First-principles data

## V4NiGa3 [P-4m2]
r2SCAN results
E_form: -0.28 eV atom⁻¹

## ZrPtGe [Pnma]
r2SCAN+D4 results
shear modulus μ: 91 GPa
Young's modulus (Y): 234 GPa

## Nb2SiO5 [P-1]
r2SCAN results
crystallographic density D_x: 5.14 g/cm³
cohesion energy: 6.70 eV atom⁻¹

## CsMnSe2 [I-42d]
r2SCAN results
maximum local magnetic moment: 3.84 Bohr magnetons
saturation magnetic polarisation J_s: 0.36 T
absolute spin polarisation at the Fermi level: 100 %
energy of the lowest non-ferromagnetic order relative to the ferromagnetic state: 20.2 meV per magnetic atom

## ThMnSi2(010) surface [Cmcm]
r2SCAN results
E_surf: 1.20 J/m2

## NbNi2As3 [P-6m2]
r2SCAN+rVV10 results
atomic volume: 15.1 A^3/atom

## MgZnScAlS5(0001) surface [P3m1]
r2SCAN+rVV10 results
E_surf: 0.36 J/m2

## Ca3Pm3TlGeN2(11-20) surface [R-3m]
r2SCAN+rVV10 results
WF: 2.42 eV

## PtIr2O6 [P2/m]
r2SCAN results
remark: the magnetic order is undecided
magnetic moment per atom: 0.00 μB per atom

## Be2SiO4 [Pc]
r2SCAN results
magnetic moment per atom: 0.00 μB per atom

## NdInSiO5 [C2/c], spin-restricted
r2SCAN results
E_form: -2.91 eV atom⁻¹

## RhOSe [Iba2]
r2SCAN+rVV10 results
atomic volume: 14.2 A^3/atom

## PdPt9 [P4/m], (111) surface
r2SCAN results
E_surf: 1.89 J/m2

## CaLaFe3O7 [P21]
r2SCAN results
maximum local magnetic moment: 3.54 Bohr magnetons
saturation magnetic polarisation J_s: 0.00 T
energy of the lowest non-ferromagnetic order relative to the ferromagnetic state: -238.5 meV per magnetic atom

## Ga2SiO5 [P2_1/m]
r2SCAN results
atomic volume: 10.5 A^3/atom

## Ni3BBrO8 [R-3m], start: HSE06
spin-polarised G₀W₀@HSE06 (with r2SCAN+U's spin-orbit coupling added) results
E_g (HSE06+G0W0+SOC): 3.49 eV
CBM spin splitting (G0W0+SOC, HSE06 starting point): 0.00 eV
energy of the lowest unoccupied d state above the CBM (G0W0 on HSE06, with SOC): 1.70 eV

## CaAlIO6 [P312]
diffusion Monte Carlo on cohesion (with LDA's fixed nodes) results
cohesive energy E_coh from diffusion quantum Monte Carlo: 4.53 eV atom⁻¹

## Mg3MoN4 [P-62m]
r2SCAN results
bulk modulus B_0: 160 GPa

## V8WGe [R-3m]
r2SCAN results
E_form: -0.15 eV atom⁻¹

## Zr6MnTe2 [P-62m], double counting: fixed, bands: r2scan, kelvin: 600
r2SCAN+DMFT at 600 K with a fixed double counting, paramagnetic results
DMFT gap in the paramagnetic phase: 0.0 eV
effective mass enhancement from dynamical mean-field theory: 1.28
Sommerfeld coefficient γ per formula unit from DMFT: 41.7 mJ/(mol K²)
DMFT local moment m_loc on long timescales: 0.84 Bohr magnetons
DMFT instantaneous local magnetic moment: 2.11 Bohr magnetons

## Cs2SiAs2 [Ibam]
the RPA on formation and cohesion (on r2SCAN's orbitals) results
remark: from grey As
formation energy E_f at the RPA level: -0.59 eV atom⁻¹

## Nb4V12SiB9(103) surface [P4/mcc]
r2SCAN results
E_surf: 3.15 J/m2

## YCoC [P4_2/mmc]
r2SCAN results
crystallographic density D_x: 5.80 g/cm³
E_compound − E_competing phases: -42 meV/atom
cohesion energy: 5.86 eV atom⁻¹
DOS(E_F): 0.33 per eV per atom

## AlZrMoS5 [R-3m]
r2SCAN+rVV10 results
atomic volume: 19.7 A^3/atom